DFT results

hafnium tantalum niobium nitride HfTa<sub>2</sub>Nb<sub>2</sub>N<sub>5</sub> (space group I4/mmm), I4mm order with 0% unlike pairs by LDA (remark: doubtful: it includes the strain energy of another functional's geometry) -> energy per atom referenced to the I4mm-ordered phase with 40% unlike pairs 14.27 meV/atom